gas-phase dissociative electron attachment e⁻ + TiCpF → TiCp⁻ + F | PBE0-D3(BJ)//ωB97X-D3(BJ) (remark: not checked against measurements; a ground state's spin is unsure) | thermochemical threshold energy at 0 K 6.27 eV
a single Rh adatom on Si(100)-(2×1), with one Cl on each dimer atom | r²SCAN+rVV10 (remark: this method missed its lab check on metal adatoms; the adatom is metastable, as it's lower once it enters or rearranges the surface; it lies within the top layers, so is no ordinary adatom) | adsorption energy from the free atom (negative if bound) -4.696 eV
alpha-quartz SiO2 (space group #154), magnesium-for-silicon substitution adjacent to an arsenic-for-silicon substitution (Mg_{Si}–As_{Si}), charge 0, spin 1/2, about C1 symmetry, nucleus: O with 1 Si at 1.61 Å and 1 Mg at 1.87 Å, 2.57 Å from the atom with the most spin | r²SCAN on HSE06 geometries (remark: HSE06, which gave the structure, may spread the hole too far) | quadrupole coupling eQVzz/h of ¹⁷O -5.89 MHz | net spin on the atom (in its Voronoi cell) 0.386 electrons
a 4-layer stack of WSe2 in AbA CaC BcB CbC stacking, sites lettered from the bottom, anions in capitals | HSE06 on r²SCAN+rVV10 geometries (remark: not checked against measurements) | computed band gap 1.7 eV
YCo2B2 (space group I4/mmm), averaged over orientations, single crystal with fully diffuse surfaces | r²SCAN+SOC + a Boltzmann size-effect model (remark: not checked against measurements; its bulk resistivity comes from a calculation that missed its lab check) | square-wire resistivity at 295 K (5 nm wide) 44.7 μΩ cm | square-wire resistivity at 295 K (10 nm wide) 28.5 μΩ cm | square-wire resistivity at 295 K (20 nm wide) 20.3 μΩ cm | square-wire resistivity at 295 K (50 nm wide) 15.6 μΩ cm
wurtzite Al0.75Sc0.25N with silicon substituted on 6.25% of cation sites and a compensating cation-vacancy concentration of 2.08% of cation sites, fully relaxed, single Al32Sc12Si3N48 SQS | r²SCAN+rVV10 | effective coordination number of Al 3.9 | mean bond length of Al 1.897 Å | effective coordination number of Sc 4.0 | mean bond length of Sc 2.076 Å | effective coordination number of Si 3.8 | mean bond length of Si 1.772 Å
Laves phase Bi2K, geometry optimized at the r²SCAN level | LAK (remark: without dispersion, so weakly bound layers or chains may lie too far apart) | mean Fermi velocity 12.9 ×10⁵ m/s
In-Ga-Zn oxide (amorphous, 1:3:2 metal atomic ratio), Zn atom (bonded to 4 O; 3.65 Å from the defect) at an O vacancy holding one H (charge -1; as H on metal; the missing O was bonded to 3 Ga; nearest metals Ga at 1.6 Å, Ga at 1.8 Å, Ga at 2.1 Å, Ga at 3.4 Å and Ga at 3.6 Å) | DFT (r2SCAN) (remark: such values missed their lab check; a learned potential made the glass; metals trap two of the electrons, and in HSE06 such forms are almost never as stable as charge +1) | quadrupole coupling C_Q of ⁶⁷Zn 19.3 MHz | field-gradient asymmetry η 0.87